## Sc<sub>3</sub>Se<sub>2</sub>Te<sub>2</sub> (space group #12)
r2SCAN results
mean distance from the Te site to its 5 nearest neighbours: 2.952 Å